Calculated properties

## La8CuGe5 [I-4]
r²SCAN results
resistivity × MFP, worst axis: 130 ×10⁻¹⁶ Ω m²

## GaCuSc4O [Cmcm]
r²SCAN results
resistivity × MFP, worst axis: 546 ×10⁻¹⁶ Ω m²

## SnZn5Sc2 [Cmcm]
r²SCAN results
resistivity × MFP, worst axis: 54.0 ×10⁻¹⁶ Ω m²

## copper germanium telluride [Imm2]
r2SCAN+rVV10 results
resistivity × MFP, worst axis: 153 ×10⁻¹⁶ Ω m²

## ZnNi4Sc3 [R-3m]
r²SCAN results
resistivity × MFP, worst axis: 9.30 ×10⁻¹⁶ Ω m²

## Zn2Ni5V [I4/mmm]
r²SCAN results
resistivity × MFP, worst axis: 23.3 ×10⁻¹⁶ Ω m²

## Al2Ru3Mn [Cmmm]
r²SCAN results
resistivity × MFP, worst axis: 20.8 ×10⁻¹⁶ Ω m²
degree of transport spin polarisation: -25 %

## Ga2AuTi [Cmcm]
r²SCAN results
resistivity × MFP, worst axis: 52.1 ×10⁻¹⁶ Ω m²

## AlCuSrSi2 [I-4m2]
r²SCAN results
resistivity × MFP, worst axis: 37.3 ×10⁻¹⁶ Ω m²

## Zr6HfSc2 [C2/m]
r²SCAN results
resistivity × MFP, worst axis: 25.4 ×10⁻¹⁶ Ω m²

## CuPd12Y3 [P4/mmm]
r²SCAN results
resistivity × MFP, worst axis: 30.1 ×10⁻¹⁶ Ω m²
degree of transport spin polarisation: 4 %

## Hf2NbRu5B2 [P4/mbm]
r²SCAN results
resistivity × MFP, worst axis: 31.3 ×10⁻¹⁶ Ω m²

## Ir3ErB2 [P6/mmm]
r²SCAN results
resistivity × MFP, worst axis: 25.7 ×10⁻¹⁶ Ω m²

## IrRu5V2 [Cm]
r²SCAN results
resistivity × MFP, worst axis: 9.28 ×10⁻¹⁶ Ω m²

## V2CuGa [P4/mmm]
r²SCAN results
resistivity × MFP, worst axis: 20.3 ×10⁻¹⁶ Ω m²

## Co4MoTa [P-3m1]
r²SCAN results
resistivity × MFP, worst axis: 16.4 ×10⁻¹⁶ Ω m²
degree of transport spin polarisation: 28 %

## Au9Zr [C2/m]
r²SCAN results
resistivity × MFP, worst axis: 19.1 ×10⁻¹⁶ Ω m²

## Mg5Au6Ga [Immm]
r²SCAN results
resistivity × MFP, worst axis: 13.1 ×10⁻¹⁶ Ω m²

## SrMgIr2Si [P4/nmm]
r²SCAN results
resistivity × MFP, worst axis: 43.4 ×10⁻¹⁶ Ω m²

## In4Au2La3 [C2/m]
r²SCAN results
resistivity × MFP, worst axis: 41.2 ×10⁻¹⁶ Ω m²

## SnPt3Sb5 [P2/m]
r²SCAN results
resistivity × MFP, worst axis: 58.2 ×10⁻¹⁶ Ω m²

## Sc6SbP3S2 [C2/m]
r²SCAN results
resistivity × MFP, worst axis: 23.0 ×10⁻¹⁶ Ω m²

## Mo6SmS8 [R-3]
r²SCAN results
resistivity × MFP, worst axis: 91.8 ×10⁻¹⁶ Ω m²

## Mn3Ru3ZnP4 [P-6m2]
r²SCAN results
resistivity × MFP, worst axis: 32.2 ×10⁻¹⁶ Ω m²